DFT results

MGGAC run on PoHgSe2 (C2/m, #12) (remark: doubtful) finished: electron band mass = 0.41 m_e
r2SCAN+D3(BJ)-ATM+SOC run on SiSbSe3 (R-3) finished: formation energy = -0.37 eV/atom
vdW-DF3-opt1 run on Rb2PdF3Cl (Amm2), (110) surface, 3.5 Å film (remark: doubtful: it includes the strain energy of another functional's geometry) finished: surface energy σ = 0.23 J/m2
r2SCAN meta-GGA run on U3WN8 (Pm-3m, #221) finished: theoretical density = 12.12 g/cm³, mean nearest-neighbour distance = 2.202 Å, unit-cell edge length a = 5.172 Å, mean nearest-neighbour (NN) distance of uranium for a coordination number of 8 = 2.259 Å, mean nearest-neighbour (NN) distance of tungsten for a coordination number of 8 = 2.182 Å
r2SCAN meta-GGA run on Hf4RhZn (P4/mmm), Nb substituting for Hf (13-fold site), 1 in 16 finished: substitutional energy = 0.57 eV
TM run on Ni6Sn7Bi (Pm, #6), Pb_Sn (site 5 of 7), 1 in 14 (remark: doubtful: it includes the strain energy of another functional's geometry) finished: substitutional energy = 0.86 eV
PET-OMat-S (machine-learned potential) run on PdCu5Zn6 (Cmmm), neutral Zn vacancy (next to 6 Cu, 2 Pd and 4 Zn), 36-atom cell, from the pure elements finished: defect formation enthalpy ΔHf = 1.07 eV
PET-OMAD-S (machine-learned potential) run on Ti5V3N2 (I4/mmm, #139) finished: formation energy = -0.74 eV/atom
r2SCAN meta-GGA run on V6Mo (R-3), (11-20) surface, 11.1 Å film finished: surface energy σ = 3.09 J/m2
r2SCAN+D4 run on YbCuBi (P6_3mc, #186), (10-10) slab, 15.9 Å film finished: near-Fermi-level density of states (DOS, window half-width ≈ 0.2 eV) = 2.450 states/eV per atom
DFT (PBEsol) run on L12 TiRh3, Bi_Ti, 11.1% Bi finished: near-Fermi-level density of states (DOS, window half-width ≈ 0.4 eV) = 0.836 states/eV per atom
M06-SX run on InAl5As6 (C2, #5), As_In^{0}, 48-atom cell finished: calculated widest DOS gap near the Fermi level EF = 1.084 eV, calculated HOMO-LUMO gap = 1.084 eV
DFT (PBEsol) run on Ca2PdAu (Fm-3m, #225), (110) slab, 7.5 Å film finished: surface energy σ = 0.77 J/m2
WC run on Mg4GaSn3 (P4/mmm), neutral Sn interstitial, 32-atom cell, from the pure elements (remark: doubtful: it includes the strain energy of another functional's geometry) finished: defect formation enthalpy ΔHf = 0.88 eV
DFT (PBEsol) run on ZrTi4N5 (I4/m), P substituting for N (next to 5 Ti and 1 Zr), 1 in 15 finished: unit-cell edge length a = 6.870 Å, lattice parameter c = 4.345 Å, average of the 6 shortest interatomic distances from the doping site = 2.336 Å, volume change per atom = 3.882 %
rVV10 run on Hf4ZrSe8Te2 (P3m1), neutral Te-on-Se antisite (site 3 of 8), 45-atom cell finished: near-Fermi-level density of states (DOS, window half-width ≈ 0.4 eV) = 0.230 states/eV per atom
r2SCAN+SOC run on Zr2NbSe6 (C2/m), sheet, 2 layers finished: work function = 5.24 eV
BEEF-vdW run on Nb3Ru4Al (P4/mmm), (110) surface, 10.8 Å film finished: work function = 4.51 eV
PBEsol+D3 run on CuAl7 (P1, #1), V_Al^{0} (next to 8 Al and 4 Cu), 32-atom cell finished: near-Fermi-level density of states (DOS, window half-width ≈ 0.4 eV) = 0.356 states/eV per atom
DFT (PBEsol) run on CdAt2 (R-3m, #166), 2D sheet, 1 layer finished: ionization potential = 5.79 eV
DFT-LDA run on Li2TlCl3, (010) thin film, about 8 Å thick (on the ordered crystal's own axes), with Cs for the outermost Tl finished: EA = 1.97 eV
r2SCAN meta-GGA run on Sr2Zn5Sn3 (Cmm2, #35), Ba_Sr (next to 4 Sn and 12 Zn), 1 in 6 finished: near-Fermi-level density of states (DOS, window half-width ≈ 0.4 eV) = 0.267 states/eV per atom
DFT (PBEsol) run on BaPdSn3, (100) thin film, about 10 Å thick, with Ni for the outermost Pd finished: work function = 3.74 eV
HSE06 hybrid DFT run on La4Sn2O (I4/mmm), (100) surface, 4.8 Å film finished: calculated energy gap = 0.00 eV
DFT (PBEsol) run on In4GaAs4N (I4/m, #87) (remark: doubtful: the cell and its end members may not have kept one structure) finished: energy of mixing ΔE_mix (reference states: In4GaN5 and In4GaAs5, both in space group I4/m) = 90.48 meV/atom
r2SCAN+SOC run on IrF3 (R-3c), (11-20) surface, 4.9 Å film finished: ionization potential = 6.52 eV
DFT-LDA run on Sc4IrCu2Al (R-3m, #166) (remark: doubtful: it includes the strain energy of another functional's geometry) finished: formation energy = -0.53 eV/atom
r2SCAN-L run on Ti6InSb2 (P-62m, #189), (10-10) slab, 18.8 Å film (remark: doubtful: it includes the strain energy of another functional's geometry) finished: surface energy σ = 1.56 J/m2
HLE16 run on alpha-CuI2O6 finished: max. atomic spin moment ms = 0.505 μB
DFT (PBEsol) run on HfTaAu (P4/nmm, #129) finished: bulk modulus B0 = 172 GPa
HSE06 hybrid DFT run on NbCrS5 (P21/m), sheet, 1 layer finished: near-Fermi-level density of states (DOS, window half-width ≈ 0.2 eV) = 0.210 states/eV per atom, spin polarisation in the vicinity of the Fermi level = 43.90 %, max. atomic spin moment ms = 2.838 μB
HSE06 hybrid DFT run on ZrRh5Si (P4/mmm, #123), Ar_i^{0}, 28-atom cell finished: near-Fermi-level density of states (DOS, window half-width ≈ 0.4 eV) = 0.534 states/eV per atom